DFT results

Crystal, Space group, System, Functional, Remark, Result
(0001) Co₂PtTe₆ surface, P3̄1m, spin polarization neglected, GGA-PBEsol, -, work function 4.77 eV
Co₂MgNi₂Y, Imm2, -, r2SCAN meta-GGA, -, volume 14.3 A^3/atom
perovskite CaO₃Sn, -, "ion: O, by: vacancy, directions: 1", "a search for hops corrected in HSE06 (with a learned potential, which alone relaxed some or all structures)", here with no correction for the supercell's size, "activation energy for oxygen migration by the vacancy mechanism along the most favourable path, calculated with HSE06 0.68 eV"
L21 GaMnRu₂, -, -, r2SCAN meta-GGA, -, mass density 10.26 g cm⁻³; ΔE vs. competing phases -73 meV atom⁻¹; cohesion energy 4.99 eV atom⁻¹; N(E_F) 0.43 per eV per atom